DFT results

Formula	Symmetry	Method	Absorption of a small sphere in water (400 to 700 nm) [μm²/μm³]	Absorption of a small sphere in water (700 to 1350 nm) [μm²/μm³]
Ga<sub>4</sub>AuPt<sub>3</sub>Ba<sub>2</sub>	P-4m2	DFT (r2SCAN)	26	4.9
Y2RuSn2	Ibam	DFT (r2SCAN)	16	6.5
NiCa<sub>2</sub>P<sub>2</sub>	C2/m	DFT (r2SCAN)	17	7.6
Pt7BiSb2	I4/mmm	DFT (r2SCAN)	13	3.4
CoNiCa<sub>2</sub>O<sub>6</sub>	I4/m	r2SCAN+U	33	9.8
Al<sub>3</sub>NiMo<sub>12</sub>	Pmmm	DFT (r2SCAN)	9.0	3.1
Cr2GaN	P63/mmc	DFT (r2SCAN)	13	3.6
Ga<sub>8</sub>Ag	I4/mmm	DFT (r2SCAN)	2.7	0.75